Simulation summary

## Sb2Se3 (space group R-3c)
PBE0 results
computed minimum vertical band gap: 1.684 eV
lab value: Sb2Se3 (phase not stated): smallest direct gap = 1.17 eV (polycrystal, stoichiometric)

## CdAuF5 (space group P-1), -2.25% biaxial strain in the (001) plane
PBEsol results
computed minimum vertical band gap: 2.388 eV

## SiCl2F3I (space group Cmce), at 0.5 GPa
rVV10 results
computed minimum vertical band gap: 2.150 eV

## BaCrO4 (space group I4_1/a)
mBJ results
computed minimum vertical band gap: 3.392 eV
lab value: BaCrO4 (Pnma): band gap = 2.63 eV